We ran Boltzmann equation in PET-MAD, on a structure that the potential relaxed and DFT didn't on Ti$_2$Os$_3$Sb$_2$ [R3m, rhombohedral] (temperature: 300) and found that its share of the lattice thermal conductivity that is tunnelling between modes at 300 K by the Boltzmann equation in a learned potential is 1 %, its share of the heat-carrying phonons' scattering that is by four-phonon collisions at 300 K by the Boltzmann equation in a learned potential is 3 % and its free path beyond which half of the heat is carried at 300 K by the Boltzmann equation in a learned potential is 49.1 nm. When TlLaSe$_2$ [R-3m, rhombohedral] (temperature: 300) is calculated with Boltzmann equation in PET-MAD, on a structure that the potential relaxed and DFT didn't, the share of the lattice thermal conductivity that is tunnelling between modes at 300 K by the Boltzmann equation in a learned potential is 7 %, the share of the heat-carrying phonons' scattering that is by four-phonon collisions at 300 K by the Boltzmann equation in a learned potential is 22 % and the free path beyond which half of the heat is carried at 300 K by the Boltzmann equation in a learned potential is 3.8 nm. When CaZn$_2$As$_2$ [P-3m1, trigonal] (temperature: 300, grain: 50) is calculated with Boltzmann equation in PET-MAD, on a structure that the potential relaxed and DFT didn't, the share of the lattice thermal conductivity that is tunnelling between modes at 300 K by the Boltzmann equation in a learned potential is 4 %, the share of the heat-carrying phonons' scattering that is by four-phonon collisions at 300 K by the Boltzmann equation in a learned potential is 7 %, the free path beyond which half of the heat is carried at 300 K by the Boltzmann equation in a learned potential is 35.1 nm and the mean lattice thermal conductivity in grains of 50 nm at 300 K by the Boltzmann equation in a learned potential is 2.51 W/(m K). When marcasite-type RuP2 [Pnnm] (temperature: 300) is calculated with Boltzmann equation in PET-MAD, on a structure that the potential relaxed and DFT didn't, the share of the lattice thermal conductivity that is tunnelling between modes at 300 K by the Boltzmann equation in a learned potential is 0.0 %, the share of the heat-carrying phonons' scattering that is by four-phonon collisions at 300 K by the Boltzmann equation in a learned potential is 5 % and the free path beyond which half of the heat is carried at 300 K by the Boltzmann equation in a learned potential is 51.3 nm. We ran Boltzmann equation in PET-MAD, on a structure that the potential relaxed and DFT didn't on K5Na5In2O8 [Pmc21] (temperature: 300) and found that its share of the lattice thermal conductivity that is tunnelling between modes at 300 K by the Boltzmann equation in a learned potential is 60 %, its share of the heat-carrying phonons' scattering that is by four-phonon collisions at 300 K by the Boltzmann equation in a learned potential is 16 % and its free path beyond which half of the heat is carried at 300 K by the Boltzmann equation in a learned potential is 3.7 nm. When LiGaF$_3$ [P-1, triclinic] (temperature: 300) is calculated with Boltzmann equation in PET-MAD, on a structure that the potential relaxed and DFT didn't, the share of the lattice thermal conductivity that is tunnelling between modes at 300 K by the Boltzmann equation in a learned potential is 23 %, the share of the heat-carrying phonons' scattering that is by four-phonon collisions at 300 K by the Boltzmann equation in a learned potential is 21 % and the free path beyond which half of the heat is carried at 300 K by the Boltzmann equation in a learned potential is 6.1 nm. When WSiO4 [C2/m] (temperature: 300) is calculated with Boltzmann equation in PET-MAD, on a structure that the potential relaxed and DFT didn't, the share of the lattice thermal conductivity that is tunnelling between modes at 300 K by the Boltzmann equation in a learned potential is 1 %, the share of the heat-carrying phonons' scattering that is by four-phonon collisions at 300 K by the Boltzmann equation in a learned potential is 2 % and the free path beyond which half of the heat is carried at 300 K by the Boltzmann equation in a learned potential is 150.1 nm. We ran Boltzmann equation in PET-MAD, on a structure that the potential relaxed and DFT didn't on LuYSc$_2$O$_6$ [Pmc2$_1$, orthorhombic] (temperature: 300) and found that its share of the lattice thermal conductivity that is tunnelling between modes at 300 K by the Boltzmann equation in a learned potential is 27 %, its share of the heat-carrying phonons' scattering that is by four-phonon collisions at 300 K by the Boltzmann equation in a learned potential is 7 % and its free path beyond which half of the heat is carried at 300 K by the Boltzmann equation in a learned potential is 6.1 nm. We ran Boltzmann equation in PET-MAD, on a structure that the potential relaxed and DFT didn't on Cs$_2$RbSbO$_3$ [P2$_1$3, cubic] (temperature: 300) and found that its share of the lattice thermal conductivity that is tunnelling between modes at 300 K by the Boltzmann equation in a learned potential is 35 %, its share of the heat-carrying phonons' scattering that is by four-phonon collisions at 300 K by the Boltzmann equation in a learned potential is 20 % and its free path beyond which half of the heat is carried at 300 K by the Boltzmann equation in a learned potential is 14.6 nm. When CaZr$_2$I$_4$Cl$_2$ [P-3m1, trigonal] (temperature: 300) is calculated with Boltzmann equation in PET-MAD, on a structure that the potential relaxed and DFT didn't, the share of the lattice thermal conductivity that is tunnelling between modes at 300 K by the Boltzmann equation in a learned potential is 1 %, the share of the heat-carrying phonons' scattering that is by four-phonon collisions at 300 K by the Boltzmann equation in a learned potential is 7 % and the free path beyond which half of the heat is carried at 300 K by the Boltzmann equation in a learned potential is 53.1 nm. We ran Boltzmann equation in PET-MAD, on a structure that the potential relaxed and DFT didn't on SrCo2O4 [P21/m] (temperature: 300) and found that its share of the lattice thermal conductivity that is tunnelling between modes at 300 K by the Boltzmann equation in a learned potential is 1 %, its share of the heat-carrying phonons' scattering that is by four-phonon collisions at 300 K by the Boltzmann equation in a learned potential is 3 % and its free path beyond which half of the heat is carried at 300 K by the Boltzmann equation in a learned potential is 23.1 nm. We ran Boltzmann equation in PET-MAD, on a structure that the potential relaxed and DFT didn't on BaB$_2$S$_4$ [P4/nbm, tetragonal] (temperature: 300) and found that its share of the lattice thermal conductivity that is tunnelling between modes at 300 K by the Boltzmann equation in a learned potential is 2 %, its share of the heat-carrying phonons' scattering that is by four-phonon collisions at 300 K by the Boltzmann equation in a learned potential is 4 % and its free path beyond which half of the heat is carried at 300 K by the Boltzmann equation in a learned potential is 22.2 nm. We ran Boltzmann equation in PET-OMat, on a structure that the potential relaxed and DFT didn't on Tl$_6$UO$_{12}$ [R-3, rhombohedral] (temperature: 300) and found that its share of the lattice thermal conductivity that is tunnelling between modes at 300 K by the Boltzmann equation in a learned potential is 39 %, its share of the heat-carrying phonons' scattering that is by four-phonon collisions at 300 K by the Boltzmann equation in a learned potential is 10 % and its free path beyond which half of the heat is carried at 300 K by the Boltzmann equation in a learned potential is 6.8 nm. We ran Boltzmann equation in PET-MAD, on a structure that the potential relaxed and DFT didn't on Ba$_2$P$_7$Br [P2$_1$/m, monoclinic] (temperature: 300) and found that its share of the lattice thermal conductivity that is tunnelling between modes at 300 K by the Boltzmann equation in a learned potential is 20 %, its share of the heat-carrying phonons' scattering that is by four-phonon collisions at 300 K by the Boltzmann equation in a learned potential is 17 % and its free path beyond which half of the heat is carried at 300 K by the Boltzmann equation in a learned potential is 9.0 nm. When LaDy$_3$Ge$_3$S$_{12}$ [R3c, rhombohedral] (temperature: 300) is calculated with Boltzmann equation in PET-OMat, on a structure that the potential relaxed and DFT didn't, the share of the lattice thermal conductivity that is tunnelling between modes at 300 K by the Boltzmann equation in a learned potential is 50 %, the share of the heat-carrying phonons' scattering that is by four-phonon collisions at 300 K by the Boltzmann equation in a learned potential is 10 % and the free path beyond which half of the heat is carried at 300 K by the Boltzmann equation in a learned potential is 3.2 nm. When KNaZn$_2$Cl$_6$ [C2/c, monoclinic] (temperature: 300) is calculated with Boltzmann equation in PET-MAD, on a structure that the potential relaxed and DFT didn't, the share of the lattice thermal conductivity that is tunnelling between modes at 300 K by the Boltzmann equation in a learned potential is 37 %, the share of the heat-carrying phonons' scattering that is by four-phonon collisions at 300 K by the Boltzmann equation in a learned potential is 16 % and the free path beyond which half of the heat is carried at 300 K by the Boltzmann equation in a learned potential is 8.0 nm. When LiNbO2 [P63/mmc] (temperature: 300, grain: 20) is calculated with Boltzmann equation in PET-MAD, on a structure that the potential relaxed and DFT didn't, the share of the lattice thermal conductivity that is tunnelling between modes at 300 K by the Boltzmann equation in a learned potential is 1 %, the share of the heat-carrying phonons' scattering that is by four-phonon collisions at 300 K by the Boltzmann equation in a learned potential is 12 %, the free path beyond which half of the heat is carried at 300 K by the Boltzmann equation in a learned potential is 15.0 nm and the mean lattice thermal conductivity in grains of 20 nm at 300 K by the Boltzmann equation in a learned potential is 6.82 W/(m K). When Pd$_2$O$_3$F$_2$ [C2/m, monoclinic] (temperature: 300) is calculated with Boltzmann equation in PET-MAD, on a structure that the potential relaxed and DFT didn't, the share of the lattice thermal conductivity that is tunnelling between modes at 300 K by the Boltzmann equation in a learned potential is 1 %, the share of the heat-carrying phonons' scattering that is by four-phonon collisions at 300 K by the Boltzmann equation in a learned potential is 8 % and the free path beyond which half of the heat is carried at 300 K by the Boltzmann equation in a learned potential is 43.0 nm. We ran Boltzmann equation in PET-MAD, on a structure that the potential relaxed and DFT didn't on Tl$_2$Cu$_2$HfS$_4$ [C2/m, monoclinic] (temperature: 300) and found that its share of the lattice thermal conductivity that is tunnelling between modes at 300 K by the Boltzmann equation in a learned potential is 23 %, its share of the heat-carrying phonons' scattering that is by four-phonon collisions at 300 K by the Boltzmann equation in a learned potential is 20 % and its free path beyond which half of the heat is carried at 300 K by the Boltzmann equation in a learned potential is 4.4 nm. We ran Boltzmann equation in PET-MAD, on a structure that the potential relaxed and DFT didn't on CaZn$_2$P$_2$ [P-3m1, trigonal] (temperature: 300, grain: 50) and found that its share of the lattice thermal conductivity that is tunnelling between modes at 300 K by the Boltzmann equation in a learned potential is 2 %, its share of the heat-carrying phonons' scattering that is by four-phonon collisions at 300 K by the Boltzmann equation in a learned potential is 9 %, its free path beyond which half of the heat is carried at 300 K by the Boltzmann equation in a learned potential is 39.7 nm and its mean lattice thermal conductivity in grains of 50 nm at 300 K by the Boltzmann equation in a learned potential is 3.47 W/(m K). We ran Boltzmann equation in PET-MAD, on a structure that the potential relaxed and DFT didn't on perovskite LaLuO$_3$ (temperature: 300) and found that its share of the lattice thermal conductivity that is tunnelling between modes at 300 K by the Boltzmann equation in a learned potential is 15 %, its share of the heat-carrying phonons' scattering that is by four-phonon collisions at 300 K by the Boltzmann equation in a learned potential is 10 % and its free path beyond which half of the heat is carried at 300 K by the Boltzmann equation in a learned potential is 26.6 nm. When AlTaO$_4$ [I4$_1$md, tetragonal] (temperature: 300) is calculated with Boltzmann equation in PET-MAD, on a structure that the potential relaxed and DFT didn't, the share of the lattice thermal conductivity that is tunnelling between modes at 300 K by the Boltzmann equation in a learned potential is 5 %, the share of the heat-carrying phonons' scattering that is by four-phonon collisions at 300 K by the Boltzmann equation in a learned potential is 6 % and the free path beyond which half of the heat is carried at 300 K by the Boltzmann equation in a learned potential is 26.1 nm. We ran Boltzmann equation in PET-MAD, on a structure that the potential relaxed and DFT didn't on Na5SiP3 [C2/m] (temperature: 300) and found that its share of the lattice thermal conductivity that is tunnelling between modes at 300 K by the Boltzmann equation in a learned potential is 50 %, its share of the heat-carrying phonons' scattering that is by four-phonon collisions at 300 K by the Boltzmann equation in a learned potential is 14 % and its free path beyond which half of the heat is carried at 300 K by the Boltzmann equation in a learned potential is 2.4 nm. When NaAgCo$_2$O$_4$ [P-6m2, hexagonal] (temperature: 300) is calculated with Boltzmann equation in PET-MAD, on a structure that the potential relaxed and DFT didn't, the share of the lattice thermal conductivity that is tunnelling between modes at 300 K by the Boltzmann equation in a learned potential is 0.0 %, the share of the heat-carrying phonons' scattering that is by four-phonon collisions at 300 K by the Boltzmann equation in a learned potential is 8 % and the free path beyond which half of the heat is carried at 300 K by the Boltzmann equation in a learned potential is 52.3 nm.